{"compound": "scandium selenide (Sc₅Se₆)", "space_group": "C2/m, No. 12", "method": "isotropic Eliashberg theory in r2SCAN", "T_c (iso. Eliashberg, r2SCAN, incl. any SOC correction) [K]": 0.2}
{"compound": "scandium sulfide (Sc₄S₃)", "space_group": "R3̄m, No. 166", "system": "spin-orbit: if heavy", "method": "isotropic Eliashberg theory in r2SCAN", "T_c (iso. Eliashberg, r2SCAN, incl. any SOC correction) [K]": 0.2}